Simulation summary

PtPdSe4 (C2/m), under biaxial strain of -0.75% in the (100) plane | HISS | electronic DOS in a window of about ±0.2 eV centered on the Fermi energy: 0.180 states/eV per atom
MgTi2Au3 (P4/mmm) | PBEsol+DMFT | maximum long-time d-shell magnetic moment in the paramagnetic phase: 0.537 μ_B | highest instantaneous on-site magnetic moment of the d electrons: 1.721 μ_B | mass enhancement factor: 1.487
ScPtGa (P63/mmc) | DFT-r2SCAN | density ρ: 10.07 g/cm^3 | average nearest-neighbor distance: 2.674 Å | unit cell dimension a: 4.383 Å | lattice parameter c: 6.137 Å | Sc-site bond length averaged over the 14 nearest neighbours: 2.975 Å
InSiS3 (P-31m) | DFT (LDA) | average volume per atom: 20.7 Å^3/atom
Pt3Si2 (R-3m) | DFT-PBEsol | electronic DOS in a window of about ±0.2 eV centered on the Fermi energy: 0.521 states/eV per atom | Voigt–Reuss–Hill shear modulus: 38.82 GPa | polycrystalline Young's modulus (Hill): 109.1 GPa | elastic constant C11: 273.4 GPa | elastic constant C12: 205.2 GPa | elastic constant C13: 123.6 GPa
ScTi2Al4 (I4/mmm) | DFT-r2SCAN | average volume per atom: 17.4 Å^3/atom
FeRuRhGe (F-43m) | vdW-DF2 (remark: without LO-TO splitting) | ω_max(Γ): 188 cm^-1
RbCdInBr6 (P312) | DFT-HSE06 | calculated lowest direct bandgap: 3.884 eV
Hf2InO (R3m) | DFT-r2SCAN | density ρ: 12.12 g/cm^3 | average nearest-neighbor distance: 2.508 Å | unit cell dimension a: 3.124 Å | O-site bond length averaged over the 6 nearest neighbours: 2.319 Å
C15 NbCo2 (Fd-3m) | MACE-MPA-0 (machine-learned potential) | lowest q = 0 optical phonon frequency ν_opt (minus sign if imaginary): 72.61 cm^-1
Mg3S2Se (Immm) | DFT-r2SCAN | calculated lowest direct bandgap: 2.977 eV
TiOs2Ge (Fm-3m) | MACE-MPA-0 (machine-learned potential) | polycrystalline longitudinal sound velocity: 5.933 km/s | S-wave velocity of the polycrystalline material: 2.887 km/s | θ_D from the mean sound velocity: 397.9 K
CdBe4SSe4 (I-4m2) | PET-MAD-S 1.6 (machine-learned potential) | ΔH_f: -0.91 eV atom⁻¹
SrCa5Se6 (C2/m) | optB88-vdW (remark: doubtful: it includes the strain energy of another functional's geometry) | ΔH_f: -2.18 eV atom⁻¹
RuRhPt2Al4 (P4mm) | DFT-PBEsol | average volume per atom: 13.7 Å^3/atom
IrGaO4 (Cmmm) | LDA+U | electronic DOS in a window of about ±0.4 eV centered on the Fermi energy: 0.525 states/eV per atom